DFT results

According to AM05, tetragonal PdPtCu<sub>4</sub>Zn<sub>6</sub> (I4/mmm) (remark: doubtful: it includes the strain energy of another functional's geometry) has a formation energy per atom of -0.2 eV/atom.
At the r2SCAN+SOC level, tetragonal Sc<sub>3</sub>Cu<sub>2</sub>Zn (P4/mmm) shows a formation energy per atom of -0.3 eV/atom.
At the r²SCAN level, trigonal TiMoTaSe<sub>6</sub> (P3m1) (remark: doubtful: it includes the strain energy of another functional's geometry) shows a formation energy per atom of -0.9 eV/atom.
At the PET-OMAD-S (machine-learned potential) level, rhombohedral GeIn<sub>2</sub>Te<sub>4</sub> (R-3m) (remark: doubtful: it includes the strain energy of another functional's geometry) shows a formation energy per atom of -0.2 eV/atom.
At the r²SCAN level, Nb2MoS8 (C2/m) shows a formation energy per atom of -0.5 eV/atom.
According to PET-OMat-S (machine-learned potential), orthorhombic GdCoAl<sub>4</sub> (Cmcm) has a formation energy per atom of -0.5 eV/atom.
At the r2SCAN+D3(BJ)-ATM level, rhombohedral SrIn (R-3m) (CuPt-type starting geometry) shows a formation energy per atom of -0.3 eV/atom.
At the LDA level, hexagonal GaS (P6<sub>3</sub>/mmc) (NiAs-type starting geometry) (remark: doubtful: it includes the strain energy of another functional's geometry) shows a formation energy per atom of -0.5 eV/atom. Experiment gives GaS (hexagonal, P63/mmc) a formation enthalpy of -209.2 kJ/mol (298 K).
At the PBEsol level, monoclinic Be<sub>2</sub>Si<sub>2</sub>P<sub>3</sub>As (C2) shows a formation energy per atom of -0.3 eV/atom.
According to HSE06+D3(BJ), trigonal Ti<sub>3</sub>S<sub>3</sub>Se<sub>2</sub>Te (P3m1) (remark: doubtful: it includes the strain energy of another functional's geometry) has a formation energy per atom of -1.3 eV/atom.
According to rSCAN, rhombohedral CePt (R-3m) (remark: doubtful: it includes the strain energy of another functional's geometry) has a formation energy per atom of -0.4 eV/atom. In experiments on CePt (Cmcm), the formation enthalpy is -207.6 kJ/mol (298 K, high temperature calorimetry).
At the r²SCAN level, FeNbF6 (Fm-3m) shows a formation energy per atom of -2.9 eV/atom.
At the r2SCAN+D3(BJ) level, Bi2S2Se (R-3m) shows a formation energy per atom of -0.4 eV/atom.
According to r²SCAN, Pd3In2 (Fddd) has a formation energy per atom of -0.4 eV/atom.
At the HSE06 level, tetragonal ordered Mg<sub>0.25</sub>Zn<sub>0.75</sub>Ni (P4/mmm) shows a formation energy per atom of -0.2 eV/atom.
At the PBEsol level, tetragonal HfPd<sub>9</sub>Sn<sub>2</sub> (P4/mmm) shows a formation energy per atom of -0.7 eV/atom.